| Crystal | System | Theory | Remark | Result |
|---|---|---|---|---|
| Al(C$_{2}$H$_{5}$)$_{3}$ + CH$_{3}$ → Al(CH$_{3}$CH)(C$_{2}$H$_{5}$)$_{2}$ + CH$_{4}$ (abstraction, gas phase) | - | transition-state theory with Eckart tunneling on ωB97M-V//ωB97X-D3(BJ) | - | log10 of the reaction probability per collision (100 °C, high-pressure limit) -7.9; log10 of the reaction probability per collision (200 °C, high-pressure limit) -7.1; log10 of the reaction probability per collision (300 °C, high-pressure limit) -6.4; log10 of the reaction probability per collision (400 °C, high-pressure limit) -6.0 |
| gas-phase protolysis Ni(CH2CHCH2)Cp + HI → Ni(CH2CHCH2)I + CpH | - | transition-state theory with Eckart tunneling on ωB97M-V//ωB97X-D3(BJ) | this method missed its lab check on rates | log10 of the reaction probability per collision (100 °C, high-pressure limit) -11.1; log10 of the reaction probability per collision (200 °C, high-pressure limit) -9.7; log10 of the reaction probability per collision (300 °C, high-pressure limit) -8.8; log10 of the reaction probability per collision (400 °C, high-pressure limit) -8.1 |
| OH-covered Cu$_{2}$O(100) (5.6 bridging OH per nm²), a model for native Cu oxide | reaction Mo(C6H6)2 → Mo(C6H6)* + C6H6, 1.43 nm² supercell, gas pressure 10 Pa | transition-state theory on HSE06-D3(BJ)//r2SCAN+rVV10 | r2SCAN+rVV10 missed its lab check on sticking probabilities; a higher saddle may lie on the way; a lower path may exist; a structure isn't fully relaxed; an unconfirmed saddle; its electronic state is in doubt; with estimated vibrations | log10 of the reaction probability per collision (250 °C) -11.1 |
| amorphous Si$_{3}$N$_{4}$ film surface with NH$_{2}$ and NH site densities of 4.3 and 4.3 nm⁻², respectively | reaction [C2H3O2]* + Ru(PhEt)(Et-chd) → [C2H3O2]Ru(PhEt)* + Et-chd (Ru(PhEt)(Et-chd) = (1-ethyl-1,4-cyclohexadiene)(ethylbenzene)ruthenium) at a full inhibitor layer of acetic acid (bound by AcOH + NH2* → C2H3O2* + NH3; 4.3 per nm²), 1.16 nm² supercell, gas pressure 10 Pa | transition-state theory on HSE06-D3(BJ)//r2SCAN+rVV10 | not checked against measurements; from a constrained structure, not a true saddle; its edge-sharing tetrahedra may be unusually reactive; one patch of a glass that a learned potential made; the products lie above the transition state; the slab has a lower form; with estimated vibrations | log10 of the reaction probability per collision (250 °C) -20.6 |
| the gas-phase ligand exchange SiH2I2 + AlCl3 → SiHClI2 + AlHCl2 | - | transition-state theory with Eckart tunneling on ωB97M-V//ωB97X-D3(BJ) | not checked against measurements | log10 of the reaction probability per collision (100 °C, high-pressure limit) -15.1; log10 of the reaction probability per collision (200 °C, high-pressure limit) -13.2; log10 of the reaction probability per collision (300 °C, high-pressure limit) -12.0; log10 of the reaction probability per collision (400 °C, high-pressure limit) -11.1 |
| gas-phase reaction HfI4 + Si(OCH3)(OSiH3)3 → Hf(OSi(OSiH3)3)I3 + CH3I | second reactant: a molecular model of a methoxy group; surface modeled: silica | transition-state theory with Eckart tunneling on ωB97M-V//ωB97X-D3(BJ) | not checked against measurements; another of the model's groups binds in the highest saddle, which may lie too low | log10 of the reaction probability per collision (100 °C, high-pressure limit) -23.7; log10 of the reaction probability per collision (200 °C, high-pressure limit) -20.3; log10 of the reaction probability per collision (300 °C, high-pressure limit) -18.0; log10 of the reaction probability per collision (400 °C, high-pressure limit) -16.3 |
| clean TiN (100) facet | reaction Mo(MeCp)(CO)2(NO) → O* + C8H7MoNO2* (Mo(MeCp)(CO)2(NO) = dicarbonyl(methylcyclopentadienyl)(nitrosyl)molybdenum) at a full inhibitor layer of acetic acid (bound by AcOH → C2H3O2* + ½ H2; 5.6 per nm²), less one molecule per cell,, 1.78 nm² supercell, gas pressure 10 Pa | transition-state theory on rev-vdW-DF2//r2SCAN+rVV10 | not checked against measurements; with estimated vibrations | log10 of the reaction probability per collision (250 °C) -4.4 |
| gas-phase addition reaction of MoO$_{2}$Br$_{2}$ with SiH$_{2}$Cl$_{2}$ giving MoO(SiH$_{2}$ClO)Br$_{2}$Cl | - | transition-state theory with Eckart tunneling on ωB97M-V//ωB97X-D3(BJ) | not checked against measurements; may be far slower at low pressure | log10 of the reaction probability per collision (100 °C, high-pressure limit) -17.2; log10 of the reaction probability per collision (200 °C, high-pressure limit) -14.8; log10 of the reaction probability per collision (300 °C, high-pressure limit) -13.3; log10 of the reaction probability per collision (400 °C, high-pressure limit) -12.2 |
| gas-phase ligand exchange Cu(Me-amd) + SiH3N(CH3)2 → Cu(N(CH3)2) + SiH3N(C(CH3)(NCH3))(CH3) | Me-amd: N,N'-dimethylacetamidinate | transition-state theory with Eckart tunneling on ωB97M-V//ωB97X-D3(BJ) | not checked against measurements; in ωB97M-V at 300 °C it's limited by the products' separation, so only an upper bound; overstated, as the saddle lies below the reactants | log10 of the reaction probability per collision (100 °C, high-pressure limit) -10.7; log10 of the reaction probability per collision (200 °C, high-pressure limit) -8.5; log10 of the reaction probability per collision (300 °C, high-pressure limit) -7.1; log10 of the reaction probability per collision (400 °C, high-pressure limit) -6.1 |
| gas-phase abstraction Ni(tmeda)Cl2 + CH3 → Ni(CH3N(CH2)CH2CH2N(CH3)CH3)Cl2 + CH4 | tmeda: tetramethylethylenediamine | transition-state theory with Eckart tunneling on ωB97M-V//ωB97X-D3(BJ) | not checked against measurements; spin-contaminated | log10 of the reaction probability per collision (100 °C, high-pressure limit) -20.5; log10 of the reaction probability per collision (200 °C, high-pressure limit) -17.4; log10 of the reaction probability per collision (300 °C, high-pressure limit) -15.3; log10 of the reaction probability per collision (400 °C, high-pressure limit) -13.8 |
| the gas-phase protolysis RhCl(CO)2 + (CH3)2NNH2 → Rh(CH3N(CH3)NH)(CO)2 + HCl | - | transition-state theory with Eckart tunneling on ωB97M-V//ωB97X-D3(BJ) | this method missed its lab check on rates; overstated, as the saddle lies below the reactants; the pair may be trapped as a complex | log10 of the reaction probability per collision (100 °C, high-pressure limit) -1.0; log10 of the reaction probability per collision (200 °C, high-pressure limit) -2.1; log10 of the reaction probability per collision (300 °C, high-pressure limit) -3.0; log10 of the reaction probability per collision (400 °C, high-pressure limit) -3.6 |
| Ru (0001), bare | reaction [C2H3O2]* + TiCl4 → Cl* + [C2H3O2]TiCl3* at a full inhibitor layer of acetic acid (bound by AcOH → C2H3O2* + ½ H2; 7.6 per nm²), 1.57 nm² supercell, gas pressure 10 Pa | transition-state theory on rev-vdW-DF2//r2SCAN+rVV10 | not checked against measurements; with estimated vibrations | log10 of the reaction probability per collision (250 °C) -19.3 |
| homogeneous gas-phase protolytic reaction between WO$_{2}$Cl$_{2}$ and N$_{2}$H$_{4}$ producing WO$_{2}$(NH$_{2}$NH)Cl and HCl | - | transition-state theory with Eckart tunneling on ωB97M-V//ωB97X-D3(BJ) | this method missed its lab check on rates | log10 of the reaction probability per collision (100 °C, high-pressure limit) -7.3; log10 of the reaction probability per collision (200 °C, high-pressure limit) -6.9; log10 of the reaction probability per collision (300 °C, high-pressure limit) -6.6; log10 of the reaction probability per collision (400 °C, high-pressure limit) -6.4 |
| amorphous TiO2 with 4.1 OH per nm² | reaction [C6H6N]* + Ti(NMe2)4 → NMe2* + [C6H6N]Ti(NMe2)3 (Ti(NMe2)4 = tetrakis(dimethylamido)titanium) at a full inhibitor layer of aniline (bound by aniline + OH* → C6H6N* + H2O; 2.7 per nm²), less one molecule per cell,, 1.46 nm² cell, gas at 10 Pa | transition-state theory on r2SCAN+rVV10 | not checked against measurements; no saddle was found; one patch of a glass that a learned potential made; the products lie above the transition state; with estimated vibrations | log10 of the reaction probability per collision (250 °C) -1.0 |
| Cu (100), bare | reaction MoOCl4 → MoOCl3* + Cl*, 1.01 nm² supercell, gas pressure 10 Pa | transition-state theory on r2SCAN+rVV10 | this method missed its lab check on sticking probabilities; an upper limit; no saddle was found | log10 of the reaction probability per collision (250 °C) 0.0 |
| amorphous Al2O3 with 7.2 OH per nm² | reaction O-H* + MoOCl4 → O-MoOCl3* + HCl at a full inhibitor layer of aniline (bound by aniline + OH* → C6H6N* + H2O; 4.5 per nm²), 1.11 nm² cell, gas at 10 Pa | transition-state theory on r2SCAN+rVV10 | not checked against measurements; from a constrained structure, not a true saddle; one patch of a glass that a learned potential made; the slab has a lower form; with estimated vibrations | log10 of the reaction probability per collision (400 °C) -23.1 |